AuSbTe in C2/m by r2SCAN+D4 -> formation energy -0.10 eV per atom
O$_7$Te$_3$ in P$\bar{1}$ by r2SCAN+rVV10 -> formation energy -0.94 eV per atom
RbC$_4$H in R$\bar{3}$m by r2SCAN+rVV10 -> formation energy -0.04 eV per atom
BrClTe$_2$Th in P$\bar{1}$ by r2SCAN+D4 -> formation energy -1.58 eV per atom
Hg$_2$Sm in P6/mmm by r²SCAN -> formation energy -0.54 eV per atom
AcN$_3$Zn$_3$ in P6$_3$/m by HSE06 -> formation energy -0.35 eV per atom
Na$_2$O$_7$P$_2$Pd in Imm2 by r2SCAN+rVV10 -> formation energy -2.05 eV per atom
CsNb$_2$Te$_4$ in Pmm2 by vdW-DF3-opt2 -> formation energy -0.61 eV per atom
CaCuLiZn$_3$ in P$\bar{6}$m2 by r²SCAN -> formation energy -0.23 eV per atom
BrCaCl in Pmn2$_1$ by r²SCAN -> formation energy -2.52 eV per atom
AsIn$_3$Se$_3$ in P3m1 by HSE06+D3 -> formation energy -0.51 eV per atom
In2Al2AsP3 in Pc by r²SCAN -> formation energy -0.54 eV per atom